Simulation summary

Within PBEsol (partly with r²SCAN force constants) + T-matrix and Boltzmann transport, Zr on C's site in 3C-SiC (F-43m) (neutral, Zr relaxed off the site, like an interstitial beside a vacancy, 1e20 defects/cm³) (remark: the same calculation in r2SCAN missed its lab check; may not be converged in the phonon mesh; from a small supercell, whose images affect the defect strongly) is found to have a κL (300 K, defect mass perturbation only) of 199 W/(m K) and a LTC at 300 K with the defect modelled solely by changes in interatomic force constants of 168 W/(m K).